Q: What does rev-vdW-DF2 give for a neutral vacancy on the antimony sublattice in monoclinic Au3InSbBi (space group No. 11) (24-atom host supercell, chemical potentials taken from the elemental phases) (remark: doubtful: it includes the strain energy of another functional's geometry)?
A: The E_form is 0.34 eV.

Q: What does TASK give for Re substituting for Ta in β-TaNO (space group P21/c) (1 in 8)?
A: The cell spin magnetic moment is 1.996 μB and the highest spin magnetic moment among all atomic sites is 1.721 μB.